{"compound": "clean monoclinic HfO2(-111) slab", "system": "C atom (in C4H9O; bonded to 3 H and C; one of 3 alike) of reacted tBuOH (split into C4H9O (on Hf) and H (on O)), adsorption density 0.76 nm⁻²", "method": "r²SCAN ΔSCF on r²SCAN+rVV10 geometries", "remark": "its lab check passed, but had no case like this; other products may be lower", "core-level C 1s binding energy (from the vacuum level of the adsorbate-free surface, calibrated to one measured line) [eV]": 289.95}
{"compound": "α-cristobalite SiO2(101) surface with 4.9 single silanol groups per nm²", "system": "C atom (in C8H20HfN2; bonded to 3 H and C; one of 4 alike) of the adsorbed product of the step O-Hf(NEt2)3* + H → O-Hf(NEt2)2* + HNEt2 (earlier: Hf(NEt2)4 binds at O-H and loses NEt2 as HNEt2), adsorption density 0.61 nm⁻²", "method": "r²SCAN ΔSCF on r²SCAN+rVV10 geometries", "remark": "its lab check passed, but had no case like this; the product may have lower forms", "core-level C 1s binding energy (from the vacuum level of the adsorbate-free surface, calibrated to one measured line) [eV]": 289.93}
{"compound": "bare β-Si3N4(0001)", "system": "C atom (in C6H18N3Si; bonded to 3 H and N; C-N 1.50 Å; one of 4 alike) of reacted SiH(NMe2)3 (split into C6H18N3Si (on N and Si) and H (on N)), coverage 0.67 per nm²", "method": "HSE06 ΔSCF on r²SCAN+rVV10 geometries", "remark": "its lab check passed, but had no case like this; the surface is metastable, as it has a lower form; other products may be lower", "core-level C 1s binding energy (from the vacuum level of the adsorbate-free surface, calibrated to one measured line) [eV]": 291.26}
{"compound": "surface-hydroxylated (0001) α-Al2O3 (areal density of bridging OH = 15.3 nm⁻²)", "system": "C atom (in a molecule with no bond to the surface; bonded to 3 H and N; one of 10 alike) of intact adsorbed Ta(NMe2)5, adsorption density 0.73 nm⁻²", "method": "r²SCAN ΔSCF on r²SCAN+rVV10 geometries", "remark": "its lab check passed, but had no case like this", "core-level C 1s binding energy (from the vacuum level of the adsorbate-free surface, calibrated to one measured line) [eV]": 289.86}
{"compound": "H-covered Si(100)-p(2×1) with all dimers doubly occupied (one H per dimer Si)", "system": "C atom (in C4H12N2Sb; bonded to 3 H and N; one of 4 alike) of the adsorbed product of the step Si-H* + Sb(NMe2)3 → Si-Sb(NMe2)2* + HNMe2, adsorption density 0.85 nm⁻²", "method": "PBEsol ΔSCF on r²SCAN+rVV10 geometries", "remark": "its lab check passed, but had no case like this; the product may have lower forms; less sure, as electrons probably drifted into a level that the hole pulls down", "core-level C 1s binding energy (from the vacuum level of the adsorbate-free surface, calibrated to one measured line) [eV]": 289.99}